Task: estimate the r2SCAN meta-GGA result for the Ge_{Al}-Zr_{Al} complex in wurtzite aluminum nitride.
Answer: metastable (2+/+) level relative to the valence band maximum 3.38 eV and metastable (+/0) level relative to the valence band maximum 3.21 eV

Task: estimate the r2SCAN meta-GGA result for a (001)-oriented surface of Na₃MgHP₂O₈ (P1̄, No. 2) (a half-occupied layer of NaH termination above O).
Answer: outward relaxation of surface H atoms relative to the slab center -0.35 Å and outward relaxation of surface Na atoms relative to the slab center -0.30 Å